Calculated properties

Experimentally, the (110) surface of GaP (F-43m) has a surface energy of 1.5 J/m² (single crystal, (110) face, indentation bend fracture). When zinc-blende gallium phosphide(110) surface (F-43m, No. 216) (11.7 Å slab) is calculated with PET-OMat-S+D3(BJ) (machine-learned potential), the E_surf is 1.03 J/m^2.
When PdSeTe(010) surface (C2/m, No. 12) (7.9 Å slab) is calculated with RPBE (remark: doubtful: it includes the strain energy of another functional's geometry), the E_surf is 0.47 J/m^2.
When ordered CuIn0.5Al0.5O2(10-10) surface (P-3m1, No. 164) (10.8 Å slab) is calculated with r²SCAN+rVV10, the E_surf is 0.79 J/m^2.
We ran DFT (PBEsol) on Hf2Pd(100) surface (I4/mmm, No. 139) (6.5 Å slab) and found that its E_surf is 2.21 J/m^2.
When the (110) surface of NbP (I41md) (4.7 Å film) is calculated with PET-OMat-S (machine-learned potential), the E_surf is 1.95 J/m^2.
When dicesium trisulfide(100) surface (Cmc21, No. 36) (15.1 Å slab) is calculated with PET-MAD-S 1.6 (machine-learned potential), the E_surf is 0.20 J/m^2.
We ran DFT (PBE) on AuCu I(110) surface (10.3 Å slab) and found that its E_surf is 1.14 J/m^2.
We ran r2SCAN meta-GGA on α-tin monosulfide(010) surface (8.1 Å slab) (remark: doubtful: it includes the strain energy of another functional's geometry) and found that its E_surf is 0.39 J/m^2.
We ran MACE-MPA-0 (machine-learned potential) on C2SiTi(10-10) surface (P63mc, No. 186) (8.4 Å slab) and found that its E_surf is 1.91 J/m^2.
When AsClMg2(11-20) surface (R3m, No. 160) (6.5 Å slab) is calculated with RPBE (remark: doubtful: it includes the strain energy of another functional's geometry), the E_surf is 0.18 J/m^2.
We ran DFT (PBEsol) on ordered Cd0.5Hg0.5S(100) surface (Pca21, No. 29) (10.8 Å slab) and found that its E_surf is 0.28 J/m^2.
When ordered HgS0.5Te0.5(11-20) surface (R3m, No. 160) (4.4 Å slab) is calculated with DFT (PBE) (remark: doubtful: it includes the strain energy of another functional's geometry), the E_surf is 0.03 J/m^2.
We ran DFT (PBEsol) on the (110) surface of GaNbO4 (C2/m) (3.6 Å film) and found that its E_surf is 0.71 J/m^2.
We ran SevenNet-0 (machine-learned potential) on cubic cobalt monogermanide(001) surface (6.9 Å slab) and found that its E_surf is 0.97 J/m^2.
We ran DFT-LDA on ordered Hf0.5Zr0.5In(010) surface (P21/m, No. 11) (4.1 Å slab) (remark: doubtful: it includes the strain energy of another functional's geometry) and found that its E_surf is 1.55 J/m^2.
We ran DFT (PBEsol) on AlHf3N(110) surface (Cmcm, No. 63) (6.3 Å slab) and found that its E_surf is 2.42 J/m^2.
We ran DFT (PBEsol) on platinum dibismuthide(100) surface (I4/mmm, No. 139) (5.1 Å slab) and found that its E_surf is 0.80 J/m^2.
When the (11-20) surface of CoTe (P63/mmc) (5.9 Å film) is calculated with DFT (PBE), the E_surf is 0.60 J/m^2.
When the (100) surface of Li2Sn5 (P4/mbm) (10.2 Å film) is calculated with PBE+D3(BJ), the E_surf is 0.74 J/m^2.
When the (11-20) surface of In4GaAs5 (R3m) (4.2 Å film) is calculated with r2SCAN meta-GGA (remark: doubtful: it includes the strain energy of another functional's geometry), the E_surf is 0.46 J/m^2.
When the (001) surface of gamma-SnF2 (P41212) (10.2 Å film) is calculated with DFT-LDA (remark: doubtful: it includes the strain energy of another functional's geometry), the E_surf is 0.26 J/m^2.
We ran r2SCAN meta-GGA on MoN2V(10-10) surface (P63/mmc, No. 194) (4.8 Å slab) (remark: doubtful: it includes the strain energy of another functional's geometry) and found that its E_surf is 2.60 J/m^2.
When corundum-type titanium(III) oxide(0001) surface (R-3c, No. 167) (4.7 Å slab) is calculated with PET-OMat-S (machine-learned potential), the E_surf is 1.09 J/m^2.
When CoRuSi2(110) surface (P4/mmm, No. 123) (4.1 Å slab) is calculated with SevenNet-0 (machine-learned potential), the E_surf is 1.01 J/m^2.